Computed values

When As4 Ba1 Bi6 O20 (space group No. 2) is calculated with DFT (r2SCAN), the bulk modulus K is 54 GPa.

We ran DFT (r2SCAN) on gallium (Ga) (space group No. 64) and found that its average net Bader charge per Ga atom is 0.00 e.

We ran DFT (r2SCAN) on Cr1 Sb1 Se1 (space group No. 198) and found that its electron occupation of the 3d subshell per chromium atom is 4.8, its Cr 3d-band center vs. VBM (occupied states) is -1.74 eV, its electron occupation of the 5s subshell per antimony atom is 1.7, its Sb 5s-band center vs. VBM (occupied states) is -8.67 eV, its electron occupation of the 5p subshell per antimony atom is 3.3 and its Sb 5p-band center vs. VBM (occupied states) is -2.22 eV.

We ran DFT (r2SCAN) on Mg3RhIn4 (space group I4/mmm) and found that its ratio of absorption cross-section to particle volume for a small sphere suspended in water at wavelengths of 400 to 700 nm is 12 μm²/μm³ and its ratio of absorption cross-section to particle volume for a small sphere suspended in water at wavelengths of 700 to 1350 nm is 3.4 μm²/μm³.